With RPBE//r2SCAN+rVV10, we obtain for the reaction Cu(acac)2 → Cu(acac)* + acac* (dissociative adsorption) on clean Co(0001) (0.84 nm² supercell) (remark: r2SCAN+rVV10 missed its lab check on barriers; a barrierless path may exist; a higher saddle may lie on the way; crowded by its periodic images; the saddle covers only a later part of the step; the saddle covers only part of the step) a reverse activation energy of 0.50 eV.
Calculations on the reaction SiH3* → SiH2* + H* (decomposition of an adsorbed fragment; the group's H moves to a surface N atom that is two bonds from its site, and its Si atom bonds to a surface In atom that is three or more bonds from its site) at two bonded surface atoms (In-H and N-SiH3) on otherwise clean InN(10$\bar{1}$0) surface (1.61 nm² supercell) with HSE06-D3(BJ)//r2SCAN+rVV10 (remark: r2SCAN+rVV10 missed its lab check on barriers; other bonds change too; the product isn't quite the equation's) yield a reverse activation energy of 0.98 eV.